DFT results

PBEsol+D3 gives a Si substitutional on Ga in InGaAlAs₃ (P3m1) (1 out of 4) a calculated electronic gap between occupied and empty levels of 0.000 eV.

WC predicts that a Te substitutional on As (site 2 of 5) in Ga₄Al₂As₅Sb (P3m1) (1 out of 15) has a calculated electronic gap between occupied and empty levels of 0.000 eV.

HSE gives a neutral N vacancy defect (site 1 of 2) in beta-silicon nitride (P6₃/m) (28 atoms per supercell) a calculated electronic gap between occupied and empty levels of 0.000 eV and a maximum spin magnetic moment on a single atom of 0.110 Bohr magnetons.

GGA-PBE predicts that a neutral Ge vacancy defect (site 1 of 5) in Ge₇Si (Pmm2) (in-plane biaxial strain of +3%, (100) orientation (pseudocubic {110}), 32-atom simulation cell) has a calculated electronic gap between occupied and empty levels of 0.000 eV.

GGA-PBEsol predicts that a Cl substitutional on O (site 6 of 6) in CaZnO₂ (P3m1) (Cl doping level: 16.7%) has a calculated electronic gap between occupied and empty levels of 0.000 eV.

PBEsol+D3(BJ) gives a Sn substitutional on Al (site 1 of 3) in Al₃NPAs (Imm2) (1 out of 15) a calculated electronic gap between occupied and empty levels of 0.000 eV.

HSE predicts that a neutral S-on-Mo antisite (next to 6 S) in Mo₂S₃Se (P3m1) (24 atoms per supercell) (remark: doubtful: the moment doesn't fit the electron count, so bands are partly filled on this k-mesh) has a calculated electronic gap between occupied and empty levels of 0.000 eV, a net spin magnetic moment per cell of 1.5 Bohr magnetons and a maximum spin magnetic moment on a single atom of 0.276 Bohr magnetons.

rev-vdW-DF2 gives a neutral Te vacancy (next to 3 Sb) in Ge2SbAsTe5 (P3m1) (36-atom cell) a calculated electronic gap between occupied and empty levels of 0.000 eV.

r2SCAN+rVV10 gives a Bi substitutional on Te in MoSeTe (P6̄m2) (1 out of 8) a calculated electronic gap between occupied and empty levels of 0.000 eV.

GGA-PBEsol gives potassium tetrafluoronickelate(II) (Fmmm) a calculated electronic gap between occupied and empty levels of 1.535 eV.

HSE06@PBE predicts that a N substitutional on O (site 1 of 2) in GeSiO₄ (C222₁) (N doping level: 6.25%) has a calculated electronic gap between occupied and empty levels of 3.047 eV, a net spin magnetic moment per cell of 1 Bohr magnetons and a maximum spin magnetic moment on a single atom of 0.297 Bohr magnetons.

DFT-LDA predicts that a C substitutional on N (next to 1 In and 3 Sc) in ScInN₂ (Pmn2₁) (1 out of 16) has a calculated electronic gap between occupied and empty levels of 0.132 eV.

rev-vdW-DF2 gives Pb substituting for As in BiRu2AsO6 (R3) (1 in 4) a calculated electronic gap between occupied and empty levels of 0.000 eV.

HSE predicts that a C substitutional on N (site 2 of 4) in YSc₂N₃ (Pmmm) (1 out of 12) has a calculated electronic gap between occupied and empty levels of 0.000 eV.

r²SCAN predicts that a neutral Os-on-P antisite in marcasite-type osmium diphosphide (Pnnm) (24 atoms per supercell) (remark: doubtful: the moment doesn't fit the electron count, so bands are partly filled on this k-mesh) has a calculated electronic gap between occupied and empty levels of 0.000 eV.

DFT-LDA gives a neutral Si vacancy defect (site 4 of 6) in SiGe (P1) (24 atoms per supercell) a calculated electronic gap between occupied and empty levels of 0.000 eV.

DFT-LDA predicts that a S substitutional on P in GaAlNP (P3m1) (1 out of 9) has a calculated electronic gap between occupied and empty levels of 0.000 eV.

r²SCAN predicts that Ga substituting for Sn in rhombohedral K2Sn2O3 (R-3m) (1 in 8) (remark: doubtful: the moment doesn't fit the electron count, so bands are partly filled on this k-mesh) has a calculated electronic gap between occupied and empty levels of 0.000 eV.

r²SCAN gives a Cd substitutional on In (next to 3 As and 1 Sb) in In₂AlAs₂Sb (P3m1) (Cd doping level: 12.5%) a calculated electronic gap between occupied and empty levels of 0.000 eV.

GGA-PBEsol predicts that In₄Ga₂PAs₅ (P3m1) has a calculated electronic gap between occupied and empty levels of 0.000 eV.

GGA-PBE predicts that a neutral Al vacancy defect (next to 1 As and 3 Sb) in Al₄PAsSb₂ (R3m) (32 atoms per supercell) (remark: doubtful: the moment doesn't fit the electron count, so bands are partly filled on this k-mesh) has a calculated electronic gap between occupied and empty levels of 0.000 eV.

DFT-LDA gives a neutral Mo vacancy defect (site 1 of 2) in WMo₃S₈ (P6̄m2) (48 atoms per supercell) (remark: doubtful: the moment doesn't fit the electron count, so bands are partly filled on this k-mesh) a calculated electronic gap between occupied and empty levels of 0.000 eV.

mBJ gives a neutral Zr vacancy defect (site 2 of 2) in Zr₂GeSiO₈ (Cmm2) (24 atoms per supercell) a calculated electronic gap between occupied and empty levels of 0.951 eV.

r²SCAN predicts that a Fe substitutional on Ga (site 2 of 3) in In₂Ga₃PAs₄ (Cm) (1 out of 9) has a calculated electronic gap between occupied and empty levels of 0.085 eV.

r²SCAN predicts that a neutral Sb vacancy defect in YNiSb (F4̄3m) (24 atoms per supercell) has a calculated electronic gap between occupied and empty levels of 0.000 eV.

PBE+D3(BJ) predicts that a neutral Se interstitial in Se (P3121) (under -0.8% of biaxial strain in the (0001) plane, 27-atom cell) has a calculated electronic gap between occupied and empty levels of 0.106 eV.

GGA-PBE predicts that a Ge substitutional on P in Al₂NP (R3m) (1 out of 7) has a calculated electronic gap between occupied and empty levels of 0.000 eV.

HSE gives a neutral Si vacancy defect (site 2 of 7) in Ge₅Si₇ (Cm) (36 atoms per supercell) (remark: doubtful: the step to a band edge, which was taken from another method's bands, may not hold here) a calculated electronic gap between occupied and empty levels of 0.000 eV.

PBE0 predicts that Zn substituting for In (3-fold site) in GaInO3 (R3) (25% Zn) has a calculated electronic gap between occupied and empty levels of 0.000 eV, a net spin magnetic moment per cell of 1 Bohr magnetons and a maximum spin magnetic moment on a single atom of 0.164 Bohr magnetons.

DFT-LDA predicts that a Pb substitutional on In in InGaSe₂ (Pmn2₁) (Pb doping level: 25%) (remark: doubtful) has a calculated electronic gap between occupied and empty levels of 0.000 eV.

HSE gives a Fe substitutional on Ni in ilmenite nickel titanate (Fe doping level: 25%) (remark: not the ground state) a calculated electronic gap between occupied and empty levels of 1.981 eV, a net spin magnetic moment per cell of 10 Bohr magnetons and a maximum spin magnetic moment on a single atom of 3.673 Bohr magnetons.

GGA-PBEsol gives a neutral As-on-Al antisite (site 2 of 2) in GaAl3Sb2As2 (Amm2) (32-atom cell) a calculated electronic gap between occupied and empty levels of 0.000 eV.